According to transition-state theory on HSE06-D3(BJ)//r²SCAN+rVV10, RuO4 adsorbed on a full inhibitor layer of 2,2,6,6-tetramethyl-3,5-heptanedione (enol) (bound by Hthd + NH2* → C11H19O2* + NH3; 1.7 per nm²) on amorphous Si<sub>3</sub>N<sub>4</sub>, surface groups: 4.3 NH<sub>2</sub>/nm² + 4.3 NH/nm² (A = 1.16 nm² per cell) (remark: not checked against measurements; its electronic state is in doubt; one patch of a glass that a learned potential made; the slab has a lower form; with estimated vibrations) has an Arrhenius activation energy of molecular desorption at 250 °C of 0.27 eV, a log10 of the first-order rate constant for molecular desorption in s⁻¹ at 150 °C of 12.2 and a log10 of the first-order rate constant for molecular desorption in s⁻¹ at 250 °C of 12.8.
At the B3LYP-D4/C-PCM level, water attack on cluster-modeled SiGe (Ge(GeH<sub>3</sub>)(SiH<sub>3</sub>)(OH)-SiH<sub>3</sub>) with Ge-Si bond rupture in aqueous solution (3 additional explicit water molecules, pure water, direct pathway without an adduct) (remark: this method missed its lab check; ωB97M-V's barriers for Ge and SiGe are far above those from measured etch rates) shows a free-energy increase ΔG at 25 °C between the two states identified by ωB97M-V as setting the barrier of 170.1 kJ mol⁻¹.
At the rev-vdW-DF2 on r²SCAN+rVV10 geometries level, the reaction Si-O + H2O → Si-OH + H-O of one molecule with one Si-O bond in amorphous Zn2SiO4 (at the bond with the lowest transition state found) (remark: barely checked against measurements; a learned potential made the glass; probably about 0.2 eV too low, to judge by coupled cluster on molecules; the search is unsure in glasses with a metal; the molecule may have easier ways to react; includes the molecule's move from another atom, where it may react more easily) shows an activation energy relative to the molecule's lowest-energy state next to the bond of 0.73 eV.
According to DFT (LDA), baddeleyite-type ZrO<sub>2</sub> (P21/c) containing compensating V_O on 3.12% of the O sublattice and 6.25% Sr (cation basis) that fills in turn neighboring cation planes whose normal is the polar phase's b axis (Zr<sub>30</sub>Sr<sub>2</sub>O<sub>62</sub> supercell, zero stress) (remark: not checked against measurements) has a calculated E<sub>g</sub> (counting any defect levels) of 3.50 eV.
According to HSE06 + transition-state theory with a kT/h prefactor, a Si dangling bond (backed by two O and one Si) near the interface of SiO2 on Si0.75Ge0.25(110) strained to Si (1.4 Å into the amorphous SiO2 from interface 1, total charge 0, reaction: Si• + HCl → Si-Cl + H) (remark: one path at one site in one model; not checked against measurements) has a common logarithm of the forward rate coefficient in s⁻¹, with zero-point correction, at 125 °C of 6.5, a common logarithm of the forward rate coefficient in s⁻¹, with zero-point correction, at 400 °C of 9.4, a log10 of the ZPE-corrected reverse rate constant in s⁻¹ at 125 °C of 3.9 and a log10 of the ZPE-corrected reverse rate constant in s⁻¹ at 400 °C of 7.8.
According to r²SCAN ΔSCF, an O atom (neighbours Ga at 1.85 Å (which has 4 O), Ga at 1.85 Å (4 O), In at 2.26 Å (5 O); 2.37 Å from the defect) at an O vacancy (charge +2; the missing O was bonded to 2 Ga and 1 Zn; nearest metals Ga at 2.1 Å, Ga at 2.7 Å, Zn at 2.7 Å, Ga at 3.4 Å and Zn at 3.9 Å) in amorphous InGaZnO4 (cooled at 270 K/ps) (remark: not checked against measurements; a learned potential made the glass; without the cell's charged background, about 0.2 eV higher per unit of positive charge) has a XPS chemical shift ΔE<sub>b</sub> of the O 1s level relative to its mean in the defect-free film of 1.00 eV.
At the LAK with a full core hole on r²SCAN geometries level, an O atom (neighbours Zn at 1.97 Å (which has 4 O), In at 2.11 Å (5 O), In at 2.16 Å (6 O), In at 2.52 Å (6 O)) in amorphous InGaZnO_x (In/Ga/Zn molar ratio 5/1/3) (melt-quench model no. 1, without defects, 1 eV smearing, energy calibration from the experimental ZnO peak position) (remark: not checked against measurements; a learned potential made the glass) shows an O K-edge σ<sub>abs</sub> at peak 1 of 3 of 0.89 Mb, an O K-edge XANES peak height (absolute cross section, 2nd of 3 peaks) of 0.90 Mb and an O K-edge absorption cross section at the 3rd of 3 peaks of 0.43 Mb.
At the r²SCAN ΔSCF on r²SCAN+rVV10 geometries level, a C atom (in a molecule with no bond to the surface; bonded to H, O and C) of intact adsorbed MeCHO on hydroxylated α-cristobalite SiO<sub>2</sub>(101) (single silanols, 4.9 OH/nm²) (surface coverage 0.61 nm⁻²) (remark: not checked against measurements; at best metastable, as a reacted form is lower) shows an initial-state part of the C 1s shift (relative to C bonded to H, O and C in gaseous MeCHO) of 1.34 eV.
At the r²SCAN+rVV10 level, Pt(111)-supported Ru5 cluster (putative global minimum, unreacted with the surface) (remark: this method missed its lab check; the program warned about an electronic state) shows an excess energy per atom relative to the bulk metal of 1.34 eV, an E<sub>bind</sub> per atom, free-atom reference (positive = stable) of 5.33 eV and a reaction energy for dissociation into adsorbed fragments of 3 and 2 atoms of 1.31 eV.
According to rev-vdW-DF2//r²SCAN+rVV10, the reaction AlMe2(OiPr) → AlMe(OiPr)* + Me* (AlMe2(OiPr) = isopropoxodimethylaluminium) on Cu<sub>2</sub>O(100) surface bearing 5.6 bridging OH groups per nm², representing the native oxide of copper (A = 1.43 nm² per cell) (remark: r2SCAN+rVV10 missed its lab check on barriers) has a saddle-point energy relative to the isolated reactants of -0.37 eV.
According to a mean-field microkinetic model on r²SCAN+rVV10//rev-vdW-DF2 (worse than guessing on published processes), Mo thermal ALD on Mo(110) with MoO<sub>2</sub>Cl<sub>2</sub> as the precursor and CH<sub>3</sub>CH<sub>2</sub>OH as the co-reactant (doses: 10 Pa for 2 s then 100 Pa for 10 s, with 5 s purges) (remark: this model missed its lab check; saturation is unsure, as dense layers rebuild the surface; no growth of Mo; that may be false, as this functional puts deposition too far uphill; not yet steady) has a net number of Mo atoms deposited per unit area per cycle at 100 °C of 0.0056 atoms/nm².
At the r²SCAN+rVV10 level, tetragonal (P42/nmc) ZrO2 with Al on 6.25% of the cation sites and Ta on 6.25% of the cation sites (clamped to the polar phase's (001) plane at -2% biaxial strain, in its own lowest orientation, one quasi-random Zr28Al2Ta2O64 cell) (remark: the tetragonal cell is distorted, and is tetragonal only on average) shows an effective CN of Al of 4.0, an average bond length of Al of 1.804 Å, an effective CN of Zr of 6.6, an average bond length of Zr of 2.131 Å, an effective CN of Ta of 6.1 and an average bond length of Ta of 2.007 Å.
At the DFT (PBEsol) level, the yttrium aluminum silicide YAl<sub>2</sub>Si<sub>2</sub> [P-3m1] (r2SCAN-relaxed structure) shows a ρλ along the a axis at constant λ of 12.5 ×10⁻¹⁶ Ω m², a resistivity–mean free path product for transport along c, constant-λ approximation of 86.6 ×10⁻¹⁶ Ω m² and a ρλ (constant λ, from direction-averaged σ) of 17.4 ×10⁻¹⁶ Ω m².
At the ωB97X-D3(BJ) level, gaseous B(OEt)3⁺ (doublet, cation of: triethoxyborane (TEB)) shows a net atomic charge of boron in the Hirshfeld scheme of 0.35 e, a least positive Hirshfeld charge on one ethoxo ligand of 0.05 e, a most positive Hirshfeld charge on one ethoxo ligand of 0.55 e, a Hirshfeld N<sub>α</sub> − N<sub>β</sub> for the B atom of 0.01, a lowest Hirshfeld spin population on one ethoxo ligand of 0.02 and a highest Hirshfeld spin population on one ethoxo ligand of 0.93.
At the RPBE on r²SCAN geometries level, Sb replacing Ag at the peak of the γ-surface path for a 1/6[11-2] displacement on (111) in elemental silver [Fm-3m] (remark: not checked against measurements) shows an E<sub>seg</sub> at the site nearest the fault plane, negative for binding of -0.058 eV.
At the DD-PBE0 level, a peroxo species hosting self-trapped holes (charge state +2) in amorphous In-Ga-Zn-O (cation composition 2:1:3) (on atoms within a few Å of an O site at the top of the valence band, originally bonded to Zn at 1.88 Å, Zn at 1.91 Å, Zn at 1.93 Å, Zn at 1.99 Å, Fermi level at the conduction band minimum, against the perfect film) (remark: a learned potential made the glass; not checked against measurements, and a related check on crystals missed; one site in one model) shows an energy of formation for charge state +2 of 3.34 eV.
According to r²SCAN + transition-state theory, H at an interstitial site in amorphous In-Ga-Zn oxide (In:Ga:Zn = 1:3:6 at. ratio) (154-atom supercell, sample 5) (remark: a learned potential made the glass; not checked against measurements) has a proton-to-deuteron diffusion coefficient ratio at 100 °C of 5.1, a proton-to-deuteron diffusion coefficient ratio at 200 °C of 2.8, a proton-to-deuteron diffusion coefficient ratio at 300 °C of 2.1 and a proton-to-deuteron diffusion coefficient ratio at 400 °C of 1.8.
According to unimolecular rate theory on r²SCAN-D4//PBE0-D3(BJ), gaseous CH3NHCH2CH2N(CH3)CH3 (10 Pa in 100 Pa N<sub>2</sub>) (remark: the same calculation in ωB97M-V missed its lab check on main-group rates) has a log10 of the upper limit to the total single-step unimolecular decomposition rate in s⁻¹ at 100 °C of -16.6, a log10 of the upper limit to the total single-step unimolecular decomposition rate in s⁻¹ at 200 °C of -8.7, a log10 of the upper limit to the total single-step unimolecular decomposition rate in s⁻¹ at 300 °C of -3.5, a log10 of the upper limit to the total single-step unimolecular decomposition rate in s⁻¹ at 400 °C of 0.1 and a temperature at which the upper bound on the total single-step unimolecular decomposition rate constant reaches 0.01 s⁻¹ of 340 °C.
At the rev-vdW-DF2 level, GaEt3 adsorbed on bare RuAl(110) (coverage 1.00 per nm², intact) (remark: the same calculation in r2SCAN+rVV10 missed its lab check; partly dissociated, with a bond stretched by over 18%; at best metastable, as a reacted form is lower in r2SCAN+rVV10) shows an electronic adsorption energy ΔE<sub>ads</sub>, exothermic negative of -2.08 eV.
At the DFT (r2SCAN) level, ruthenium monosilicide [Pm-3m] (under uniaxial tension along [110], all other stress components relaxed) (remark: this method missed its lab check; in r2SCAN an instability sets in before the peak) shows an ideal strength in tension (first peak of the true stress vs. strain curve) of 32.5 GPa and an ideal strength normalized by Young's modulus of 0.135.
According to ωB97M-V//ωB97X-D3(BJ), the gas-phase dissociation AsHPh⁺ → AsH⁺ + Ph (remark: not checked against measurements) has an energy of dissociation at 0 K of 4.93 eV.
According to hybrid DFT (HSE06), Ag on C's site in C [Fd-3m] (in its lowest form at each charge) (remark: the spin is unsure) has a (0/+) defect level above the top of the valence band of 1.45 eV, a dε(+1/0)/dP, referenced to the VBM of 3 meV/GPa and a d[E<sub>C</sub> − ε(+1/0)]/dP of 2 meV/GPa.
According to DFT (r2SCAN), GaN (wurtzite), Zn content 12.5% and Hf content 12.5% of cation sites (fully relaxed, one Ga<sub>36</sub>Zn<sub>6</sub>Hf<sub>6</sub>N<sub>48</sub> SQS, uniform switching through the layered hexagonal (P6_3/mmc) structure) (remark: the same calculation in r2SCAN+rVV10 missed its lab check; real films switch at far lower fields) has an intrinsic coercive field for forward switching, from the steepest slope of the energy path of 25.6 MV/cm and a theoretical intrinsic coercivity from the steepest slope of the polarization-reversal path, backward of 26.8 MV/cm.
At the optB88-vdW//rev-vdW-DF2 level, the reaction cyclo[C(CHCH3)CHCH(O)CHCH]* → cyclo[C(CCH3)CHCH(O)CHCH]* + H* on Ru(10-11) (remark: the same calculation in rev-vdW-DF2 missed its lab check) shows an activation energy from the adsorbed reactant of 0.45 eV.
According to DD-RSH-CAM, F in an interstitial position in hexagonal boron nitride has a distance between F and its nearest neighbor B in the +1 charge state of 1.39 Å, a distance between F and its nearest neighbor B in the 0 charge state of 1.43 Å and a distance between F and its nearest neighbor B in the -1 charge state of 1.40 Å.
According to r²SCAN+rVV10//rev-vdW-DF2, NH/IrSi(011), Si-terminated (axes b < a < c) (in-plane cell area 1.57 nm²) (remark: not checked against measurements; the surface itself rearranges; the thin slab's top layer has slid) has a ΔE<sub>f</sub> per adsorbate at 13.3 nm^-2 vs. NH<sub>3</sub>(g) and H<sub>2</sub>(g), mean of 0.38 eV.
According to HISS, Ir in an interstitial position in monoclinic hafnia (net spin moment: 1 μB for charge 0, 0 μB for charge -1, metastable defect configuration for charge 0) (remark: one charge is never the lowest (negative U); the host also self-traps holes; such barriers missed their lab check, and real ones can be far lower) has an activation barrier for capture of a hole at charge -1, Marcus model of 1.95 eV.
At the ωB97M-V//ωB97X-D3(BJ) level, gaseous AsClBr2 (name: dibromochloroarsine) shows a Br 4p character of the vertically ionized orbital of 54 %, an As 4p character of the vertically ionized orbital of 19 %, a Cl 3p character of the vertically ionized orbital of 14 %, an As 4s character of the vertically ionized orbital of 12 % and a r.m.s. radius of the orbital that loses an electron on vertical ionisation of 2.2 Å.
At the r²SCAN+rVV10 level, cation-codoped polar orthorhombic Hf<sub>0.5</sub>Zr<sub>0.5</sub>O<sub>2</sub> containing Sc (3.12% of cation sites) and Ta (3.12% of cation sites) (zero pressure, one Hf<sub>15</sub>Zr<sub>15</sub>ScTaO<sub>64</sub> SQS) shows an effective CN of Sc of 6.7, an average bond length of Sc of 2.160 Å, an effective CN of Hf of 6.8, an average bond length of Hf of 2.132 Å, an effective CN of Zr of 6.8 and an average bond length of Zr of 2.144 Å.
According to rev-vdW-DF2, an adlayer of atomic N on Rh(211) (1.07 nm² cell) (remark: the surface itself rearranges; at best metastable in rev-vdW-DF2) has an E<sub>f</sub> per adsorbate at 16.9 nm⁻² (average, referenced to N<sub>2</sub>(g)) of 0.58 eV.
At the hybrid DFT (HSE06) level, the complex formed by a C-site vacancy and a B-for-Si substitution in 4H-silicon carbide (energetically preferred configuration in each charge state) (remark: its two charges lie on unlike sites or axes; not checked against measurements) shows a defect level E(+1/0) − E<sub>v</sub>, hydrostatic strain with ΔV/V₀ = -1.5% of 2.185 eV, a defect level E(+1/0) − E<sub>v</sub>, hydrostatic strain with ΔV/V₀ = +1.5% of 2.182 eV, a CTL (+1/0) referenced to the valence band edge, -2% in-plane biaxial strain on (001) of 2.256 eV, a CTL (+1/0) referenced to the valence band edge, +2% in-plane biaxial strain on (001) of 1.928 eV, an ε(+1/0) − E<sub>VBM</sub> for the lowest-energy orientation under [100] uniaxial stress at -1% strain of 2.028 eV and an ε(+1/0) − E<sub>VBM</sub> for the lowest-energy orientation under [100] uniaxial stress at +1% strain of 2.056 eV.
According to HSE06-D3(BJ)//r²SCAN+rVV10, acetic acid adsorbed on amorphous Al2O3 with 7.2 OH per nm² (1.11 nm² cell) (remark: not checked against measurements; includes a surface proton's move; one patch of a glass that a learned potential made; the slab has a lower form) has a non-dissociative adsorption energy (negative if bound) of -1.42 eV.